Computed values

As1 Nb6 P7 Ta2 [#38], neutral native phosphorus interstitial (P_i), supercell of 32 atoms by optB88-vdW -> theoretical highest occupied to lowest unoccupied eigenvalue gap 0.000 eV
CsCl-type ruthenium monosilicide [#221], substitutional lead on the silicon site (PbSi), substitution level 1/16 by r²SCAN -> substitution energy 4.0 eV
At3 Cs1 K2 (10-10) surface [#164], 18.1 Å thick layer by HSE06 -> electron affinity (EA) 2.0 eV
Ba3 Cu2 O9 Ru1 [#164], neutral antisite ruthenium on the copper sublattice (RuCu), 30-atom cell, μi = μi(pure element) by MACE-MPA-0 (machine-learned potential) -> defect formation energy -2.8 eV
SrGeN2 [P21/c], (001) surface, 5.2 Å film by r²SCAN+SOC -> VBM depth below vacuum 3.4 eV
Ge1 Si2 Ti5 [#40], substitutional hafnium on the titanium site (HfTi) (site 4 of 5), substitution level 1/20 by EV93 -> electronic density of states near the Fermi level (within about 0.4 eV) 0.678 states/eV per atom
Bi4 Ge1 Sn1 Te8 [#8], nanosheet, 1-layer-thick film by rev-vdW-DF2 (remark: doubtful) -> VBM depth below vacuum 5.3 eV
Co5 Fe1 Zr6 (010) surface [#65], 13.3 Å thick layer by r²SCAN -> average nearest-neighbor distance ⟨dNN⟩ 2.695 Å, separation of the film's two opposite outermost atomic planes 11.39 Å, minimum distance between any two atoms 2.570 Å
Ge4 Si1 (100) surface [#12], H-passivated thin film, t = 5.7 Å by HSE06@PBE -> VBM depth below vacuum 5.4 eV
Hf1 Po1 (11-20) surface [#194], 7.4 Å thick layer by WC -> surface energy γ 0.8 J/m2
Hf3 Pd2 Ru1 (110) surface [#123], 9.0 Å thick layer by PBEsol -> work function Φ 4.1 eV
MnFe3 [P63/mmc], (0001) surface, 9.7 Å film by PBEsol (remark: doubtful) -> electronic density of states near the Fermi level (within about 0.2 eV) 1.122 states/eV per atom, spin polarization around the Fermi energy -14.59 %, largest atomic spin magnetic moment 2.150 μB
B2 Ga1 In1 N4 [#121], neutral nitrogen vacancy (VN), 32-atom cell, μi = μi(pure element) by r²SCAN -> defect formation energy 2.0 eV
Ni4 Pd4 Pt1 [#139] by PBEsol -> electronic density of states near the Fermi level (within about 0.4 eV) 1.469 states/eV per atom, spin polarization around the Fermi energy -51.47 %, shear modulus (VRH average) 80.47 GPa, E_Hill 214.8 GPa, C11 335.4 GPa, C12 137.6 GPa
Cd2 Hg1 Mg2 Te5 [#5], neutral antisite tellurium on the cadmium sublattice (TeCd), 30-atom cell, μi = μi(pure element) by PBEsol -> defect formation energy 2.1 eV
gamma-manganese dioxide (001) surface [#12], 6.0 Å thick layer by r²SCAN (remark: not the ground state) -> VBM depth below vacuum 7.3 eV
ZrB2 [P-3m1] by HSE06 -> electronic density of states near the Fermi level (within about 0.4 eV) 0.080 states/eV per atom
Ti8In [I4/mmm], (100) surface, 17.7 Å film by HSE06 (remark: doubtful: it includes the strain energy of another functional's geometry) -> surface energy γ 2.4 J/m2
Al3 Rh1 Ru3 Ti1 [#99], substitutional hafnium on the titanium site (HfTi), substitution level 1/4 by r²SCAN+rVV10 -> electronic density of states near the Fermi level (within about 0.4 eV) 0.509 states/eV per atom
yttrium zirconate (Y2Zr2O7) [#12] by HSE06 -> theoretical band gap 6.0 eV
Ge4 Mo2 Si2 Ti1 [#5] by PBEsol -> formation enthalpy -0.4 eV atom⁻¹
Ba4 Ge1 Si1 (11-20) surface [#166], 5.5 Å thick layer by HSE06 -> VBM depth below vacuum 2.4 eV
Ni2 Rh3 [#139], substitutional gold on the rhodium site (AuRh) (next to 4 Ni and 8 Rh), substitution level 1/15 by BEEF-vdW -> electronic density of states near the Fermi level (within about 0.4 eV) 1.736 states/eV per atom
manganese gallate (MnGa2O4) [#82], substitutional gold on the manganese site (AuMn), substitution level 1/5 by r²SCAN -> lattice constant c 8.086 Å, ⟨d⟩ from the doped site to its 4 NNs 2.437 Å, change in cell volume per atom -0.356 %
Hf2 N4 Nb1 Ti1 [#160] by HISS -> theoretical band gap 0.0 eV
O8 W3 [#13], substitutional niobium on the tungsten site (NbW) (site 1 of 2), substitution level 1/12 by HSE06 (remark: doubtful: the cell isn't fully relaxed) -> substitution energy -2.9 eV
GeAs2Te4 [R-3m], Sc substituting for Te (3-fold site), 1 in 16 by LDA -> theoretical highest occupied to lowest unoccupied eigenvalue gap 0.000 eV
RuFeCoGa [F-43m] by rSCAN -> electronic density of states near the Fermi level (within about 0.4 eV) 0.587 states/eV per atom, spin polarization around the Fermi energy -21.77 %, largest atomic spin magnetic moment 3.011 μB
ZrAg4 [Immm] by SCAN+rVV10 (remark: doubtful: it includes the strain energy of another functional's geometry) -> formation enthalpy 0.0 eV atom⁻¹
LTO La2NiO4, substitutional lead on the lanthanum site (PbLa), 25% Pb doping by PBEsol -> a 5.348 Å, unit-cell edge length b 12.61 Å, lattice constant c 5.348 Å, ⟨d⟩ from the doped site to its 8 NNs 2.672 Å, change in cell volume per atom -0.542 %
Ba4 Ga5 In1 Sr1 [#187], substitutional silicon on the gallium site (SiGa) (3-fold site), substitution level 1/20 by PET-OMat-S (machine-learned potential) -> substitution energy 0.3 eV
antiperovskite Co3AlC by LDA -> electronic density of states near the Fermi level (within about 0.4 eV) 0.683 states/eV per atom